First-principles data

1. güggenite (Cu2MgO3): Boltzmann equation in the hybrid HSE06 (remark: without scattering by spins) lattice thermal conductivity anisotropy κ_max/κ_min at 300 K (HSE06) 1.8, HSE06 lattice thermal conductivity along the least conductive direction at 300 K 12.6 W/mK, average κ_L at 300 K (HSE06, BTE) 17.06 W/mK
2. rhombohedral NiGeO3 (space group R-3, No. 148): Boltzmann equation in the hybrid HSE06 (remark: without scattering by spins) lattice thermal conductivity anisotropy κ_max/κ_min at 300 K (HSE06) 1.1, HSE06 lattice thermal conductivity along the least conductive direction at 300 K 15.58 W/mK, average κ_L at 300 K (HSE06, BTE) 16.94 W/mK
3. triclinic InV2O6 (space group P-1, No. 2): Boltzmann equation in the hybrid HSE06 (remark: without scattering by spins) lattice thermal conductivity anisotropy κ_max/κ_min at 300 K (HSE06) 1.9, HSE06 lattice thermal conductivity along the least conductive direction at 300 K 2.67 W/mK